DFT results

Crystal	System	Functional	Remark	Isotropic ¹¹⁵In hyperfine coupling (mean over 12 sites where that is In) [MHz]	Fermi-contact term of the ¹¹⁵In hyperfine interaction (lowest value among 12 sites where that atom is In) [MHz]	¹¹⁵In isotropic hyperfine constant A$_{iso}$ (highest of the 12 sites at which that atom is In) [MHz]	Scatter (1σ) of the isotropic ¹¹⁵In hyperfine coupling (over 12 sites where that is In) [MHz]
InGaZnO$_4$ (amorphous, low density, 5.24 g/cm³)	metal with the most spin at an O vacancy (charge +1)	LAK on r²SCAN geometries	not checked against measurements; a learned potential made the glass; the isotropic part lacks core polarization; such forms are almost never the stable ones; some sites may ionize in a larger cell	3484	1770	5711	1212